HSE06 gives Mn6N [P-31m] (+1.6% biaxial strain in the (0001) plane) (remark: without LO-TO splitting) a highest optical phonon frequency at Γ of 642 1/cm.

HSE06 predicts that PdSr [R-3m] (remark: without LO-TO splitting) has a highest optical phonon frequency at Γ of 186 1/cm.

Measurements on unstrained CdSe (zincblende, F-43m) find a zone-centre TO phonon of 169 cm⁻¹ (300 K). SevenNet-l3i5 (machine-learned potential) predicts that zinc-blende cadmium selenide [F-43m] (-3% uniaxial strain along [110]) (remark: without LO-TO splitting) has a highest optical phonon frequency at Γ of 166 1/cm.

PET-OMAD-S (machine-learned potential) predicts that layered hexagonal MoMgN2 (+1.5% biaxial strain in the (10-10) plane) (remark: without LO-TO splitting) has a highest optical phonon frequency at Γ of 768 1/cm.

r²SCAN+D3(BJ)-ATM predicts that Lu2BaO4 [Fd-3m] (remark: without LO-TO splitting) has a highest optical phonon frequency at Γ of 597 1/cm.

HSE06 predicts that Mo2Pb3Sb [Fmm2] (remark: without LO-TO splitting) has a highest optical phonon frequency at Γ of 208 1/cm.

EAM (force field) gives PdTa2 [I4/mcm] (remark: without LO-TO splitting) a highest optical phonon frequency at Γ of 253 1/cm.

PET-OMat-S (machine-learned potential) predicts that ZrSc7Sn4 [I-42m] (remark: without LO-TO splitting) has a highest optical phonon frequency at Γ of 256 1/cm.

PET-OMat-S (machine-learned potential) predicts that MnSr2O2Cl2 [I4/mmm] (+1.6% uniaxial strain along [001]) (remark: without LO-TO splitting) has a highest optical phonon frequency at Γ of 504 1/cm.

r²SCAN gives CeFeGe3 [I4mm] (at 7.5 GPa) (remark: without LO-TO splitting) a highest optical phonon frequency at Γ of 355 1/cm.

HSE06 gives Pd2CaSrO6 [Amm2] (remark: without LO-TO splitting) a highest optical phonon frequency at Γ of 668 1/cm.

CHGNet 0.3.0 (machine-learned potential) gives YGe3 [Cmcm] (+2% uniaxial strain along [010]) (remark: without LO-TO splitting) a highest optical phonon frequency at Γ of 188 1/cm.